DFT results

[DFT (r2SCAN)] Cs2RbSrF5 [Immm, #71]: hole mass (along b) = 7.4 m_e, hole mass (along c) = 9.5 m_e
[r²SCAN+rVV10] RbKS2 [P-62m, #189]: volume = 32 Å³ per atom
[DFT (r2SCAN)] Na [Im-3m, #229]: shear modulus = 2.9 GPa, Young's modulus = 7.7 GPa, Poisson ratio = 0.33, density = 1.01 g/cm³, hydrostatic bulk modulus = 7.7 GPa, universal anisotropy index = 7.0 [measured: shear modulus 2.53 GPa (bcc, 298 K), Young's modulus 6.79 GPa (bcc), Poisson's ratio 0.342 (bcc), density 971 kg/m³ (293 K), bulk modulus 6.61 GPa (bcc, single crystal, from stiffness constants)]
[DFT (r2SCAN)] YAu8In2 [C2/m, #12]: field gradient Vzz (Y) = 6.58 ×10²¹ V/m², field gradient's asymmetry (Y) = 0.38, field gradient Vzz (In) = 7.21 ×10²¹ V/m², field gradient's asymmetry (In) = 0.90, quadrupole coupling size (In) = 135 MHz, highest NQR line (In) = 20.9 MHz
[DFT (r2SCAN)] La2Rh3Ga [R-3m]: bulk modulus = 121 GPa
[DFT (r2SCAN)] MgV2Ir3Sb3 [Cc, #9]: calculated least direct gap = 0.51 eV, calculated band gap with spin-orbit coupling = 0.41 eV
[hybrid DFT (HSE06)] SrMgSb2 [Pnma, #62]: calculated band gap = 0.0 eV
[DFT (r2SCAN)] Ta2FeGa3 [P63/mmc]: states at the Fermi level per eV per atom of its element (Ta 5d) = 0.39, states at the Fermi level per eV per atom of its element (Fe 3d) = 0.60, states at the Fermi level per eV per atom of its element (Ga 4s) = 0.009, states at the Fermi level per eV per atom of its element (Ga 4p) = 0.079
[hybrid DFT (HSE06)] stannite-type Cu2CoGeS4: calculated band gap = 1.9 eV
[DFT (r2SCAN)] PbNb3S6 [P63/mcm, #193]: colour CIELAB (L*) = 66, colour CIELAB (a*) = 0.00, colour CIELAB (b*) = 1, colour CIELAB (C*) = 1
[DFT (r2SCAN)] YP2O7 [Pa-3, #205]: states at the Fermi level per eV per atom of its element (Y 4d) = 0.059, states at the Fermi level per eV per atom of its element (P 3p) = 0.004, states at the Fermi level per eV per atom of its element (O 2p) = 0.79
[DFT (r2SCAN)] YPd2Au4 [I4/mmm, #139]: absorption of a small sphere in water (400 to 700 nm) = 21 μm²/μm³, absorption of a small sphere in water (700 to 1350 nm) = 4.3 μm²/μm³